DFT results

Calculations on bismuth magnesium titanate (P4mm) with r²SCAN yield a quadrupole coupling size (Mg) of 4.48 MHz, a highest NQR line (Mg) of 1.34 MHz, a field gradient Vzz (Ti) of 1.29 ×10²¹ V/m², a field gradient's asymmetry (Ti) of 0.00, a quadrupole coupling size (Ti) of 7.69 MHz and a highest NQR line (Ti) of 1.65 MHz.
Calculations on NaCe2Ag3S6 (C2/m) with r²SCAN yield a mean Bader basin volume (Na) of 9.0 Å³, a mean Bader basin volume (Ag) of 19.6 Å³, a mean Bader basin volume (Ce) of 18.5 Å³ and a mean Bader basin volume (S) of 26.1 Å³.
Calculations on CaLaPd2Zn2 (P-3m1) with r²SCAN yield a resistivity times mean free path along worst axis of 21.0 ×10⁻¹⁶ Ω m².
With r²SCAN+U+rVV10, we obtain for Cu3(TeO3)2Br2 (C2/m) a mean Bader basin volume (Cu) of 10.9 Å³, a mean Bader basin volume (Te) of 20.9 Å³, a mean Bader basin volume (Br) of 35.5 Å³ and a mean Bader basin volume (O) of 13.3 Å³.
Calculations on Y2ScIrGa3Ge2 (Amm2) with r²SCAN yield an electrons per atom (filled shells, Ge 4p) of 3.0 and a band centre from the Fermi level (filled shells, Ge 4p) of -3.26 eV.
With r²SCAN, we obtain for Ba2Ag6ZnSn (R-3m) a width of hyperbolic range of 0.00 eV and a mean interband ε2 from 800 to 2500 nm of 36.
Calculations on Hf4RhIr2 (R-3m) with r²SCAN yield a field gradient Vzz (Rh) of -0.16 ×10²¹ V/m² and a field gradient's asymmetry (Rh) of 0.00.
With r²SCAN, we obtain for Ta6Nb5W (Immm) a theoretical band gap of 0.00 eV.
Calculations on MnCo3 (Pmmn) with r²SCAN yield a mean Bader charge (Mn) of 0.48 e and a mean Bader charge (Co) of -0.16 e.
Calculations on InTi3S6 (R-3) with r²SCAN yield a formation energy of -1.38 eV/atom.
With r²SCAN, we obtain for La3MgPt (C2/m) a colour CIELAB (L*) of 83, a colour CIELAB (a*) of 1, a colour CIELAB (b*) of 6 and a colour CIELAB (C*) of 6.
With r²SCAN, we obtain for MnAmOTe2 (C2/m) a volume of 22.4 Å³/atom.
Calculations on Nb2CrB2 (P4/mbm) with r²SCAN yield a quadrupole coupling size (Cr) of 3.95 MHz, a highest NQR line (Cr) of 1.97 MHz, a field gradient Vzz (B) of 0.04 ×10²¹ V/m², a field gradient's asymmetry (B) of 0.58, a quadrupole coupling size (B) of 0.041 MHz and a highest NQR line (B) of 0.022 MHz.
Calculations on L12 ZrRh3 (Pm-3m) with r²SCAN yield a states at the Fermi level per eV per atom of its element (Zr 4d) of 0.65 and a states at the Fermi level per eV per atom of its element (Rh 4d) of 0.65.
Calculations on Mg4Cu2Ga3 (C2/m) with r²SCAN yield an elastic constant (C46) of -18.8 GPa.
With r²SCAN, we obtain for K3Tl2O4 (C2/c) a mean Bader basin volume (K) of 20.7 Å³, a mean Bader basin volume (Tl) of 24.5 Å³ and a mean Bader basin volume (O) of 18.3 Å³.
With r²SCAN, we obtain for ZrCu4Zn (F-43m) a nearest neighbours (Cu–Cu) of 2.42 Å, a nearest neighbours (Cu–Zn) of 2.85 Å and a nearest neighbours (Zr–Cu) of 2.85 Å.
Calculations on Li2AgNiCl6 (P1) with r²SCAN+U yield a magnetic moment of 0.00 μB/atom.
Calculations on Y2Pt2In (P4/mbm) with r²SCAN yield a width of hyperbolic range of 0.00 eV and a mean interband ε2 from 800 to 2500 nm of 37.
With r²SCAN, we obtain for PuTaN3 (Pnma) a largest spin moment within a sphere of 3.60 μB and a best other order less best altermagnet of -4.3 meV per magnetic atom.
Calculations on BaSr7Mo8O24 (P2) with r²SCAN+U yield a hole mass (along b) of 1.3 m_e and a hole mass (along c) of 1.4 m_e.
Calculations on KZrSnF7 (Pmna) with r²SCAN shifted to the HSE06 gap yield a refractive index at 589 nm (along a) of 1.64, a refractive index at 589 nm (along b) of 1.64 and a refractive index at 589 nm (along c) of 1.66.
With r²SCAN, we obtain for Ti4Ga5Al (P4/m) a colour CIELAB (L*) of 76, a colour CIELAB (a*) of 2, a colour CIELAB (b*) of 1 and a colour CIELAB (C*) of 2.
With r²SCAN, we obtain for Sc3TaO7 (C222_1) a hole mass (along b) of 2.1 m_e, a hole mass (along a) of 2.2 m_e and a hole mass (along c) of 2.8 m_e.
Calculations on Rh4ZnIn3 (P4/mmm) with r²SCAN yield an interband ε2 (3 eV) of 9.9 and an interband ε2 (5 eV) of 7.6.
With r²SCAN, we obtain for BaPd2In (R-3m) an electrons per atom (filled shells, Ba 5p) of 6.0, a band centre from the Fermi level (filled shells, Ba 5p) of -13.84 eV, an electrons per atom (filled shells, Pd 4d) of 9.5, a band centre from the Fermi level (filled shells, Pd 4d) of -2.81 eV, an electrons per atom (filled shells, In 5s) of 1.4 and a band centre from the Fermi level (filled shells, In 5s) of -5.84 eV.
Calculations on SbAsTe3 (Pnma) with r²SCAN+rVV10 yield an electrons per atom (filled shells, Sb 5s) of 1.9, a band centre from the valence band top (filled shells, Sb 5s) of -9.03 eV, an electrons per atom (filled shells, Sb 5p) of 2.8, a band centre from the valence band top (filled shells, Sb 5p) of -3.93 eV, an electrons per atom (filled shells, As 4s) of 1.9 and a band centre from the valence band top (filled shells, As 4s) of -10.83 eV.
Calculations on La2CoTiO6 (P2_1/c) with r²SCAN+U yield a bulk modulus of 165 GPa.
Calculations on C4H6CoO6 (P2_1/c) with r²SCAN+U+rVV10 yield an effective density of valence states at 300 K of 1.4e+21 per cm³ and a distance to the next valence band of its spin of 0.06 eV.
Calculations on TlAuSnS3 (P2_1/m) with HSE yield a theoretical band gap of 1.33 eV.
With r²SCAN, we obtain for Sc2Zn3Ga (Pmm2) a magnetisation of 0.064 T and a spin polarisation at Fermi level of 12 %.
Calculations on PbCu(SO4)(OH)2 (P2_1/m) with HSE yield a theoretical band gap of 3.85 eV.